{"formula": "reaction Ir(C2H4)2(Cp)* → Ir(C2H4)2* + (Cp)* on Ir(211) precovered with 1.6 (Cp) per nm²", "case": "simulation cell of 1.82 nm² in the surface plane", "xc": "rev-vdW-DF2", "remark": "the barrier may be too high, as the path starts above the reactants' lowest state; the saddle has no imaginary mode on a rigid slab", "Ir–C distance in the transition state, breaking bond [angstrom]": 2.50, "net Bader charge of the adsorbate at the transition state [e]": -0.49, "ΔE_ZPE‡ for the forward reaction [eV]": -0.12}